clean (2 × 1) Si(001) surface, band of the wag of SiH2 bonded to Ge and Si (one mode per cell) at the reacting site after the step Si2H6(g) → Si2H5* + H* (at neighbouring atoms of two dimers in one row (bare Si and bare Ge)), simulation cell of 2.4 nm² / r2SCAN+rVV10 (remark: the product may have lower forms) / harmonic vibrational frequency: 673 1/cm / ν̃_harm with H replaced by ²H: 516 1/cm